{"formula": "monoclinic Li4GeIrO6", "sg": "C2", "xc": "HSE06", "calculated VBM–CBM gap [eV]": 1.60}